Calculated properties

h-boron nitride (P6₃/mmc, hexagonal), O atom occupying a N lattice site neighboring a Si atom occupying a B lattice site, at the measured lattice, charge -1, spin 1/2, about C1 symmetry, nucleus: B with 3 N at 1.43 to 1.46 Å, 2.98 Å from the atom with the most spin
functional: r²SCAN on HSE06 geometries
remark: this charge is never the stable one; in a test radical the isotropic part was over 25% off the all-electron value
¹¹B Fermi contact term A_iso: 2.07 MHz
A_dip(¹¹B) (A∥ = A_iso + 2A_dip): 2.12 MHz